First-principles data

crystal, system, functional, distance from Sc to As (the 4 nearest As) [Å]
InAs, "Sc_In center, electrically neutral", r2SCAN, 2.64